Calculated properties

We ran DFT (r2SCAN) on tetragonal Nb2TiMoC4 (100) [I-4m2, No. 119] (film 6.6 angstroms in thickness) and found that its mean nearest-neighbour (NN) spacing is 2.123 Å, its vertical distance between the film's topmost and bottommost nuclei is 4.619 Å and its shortest interatomic contact is 2.011 Å.